Crystal, Symmetry, System, Method, Remark, Effective mass of electrons [m_0]
HoSb2O4Cl, P4/mmm, -, HSE06, -, 0.28
Rb2LaBiTe4, P2/m, at 1 GPa, HSE06, doubtful, 0.26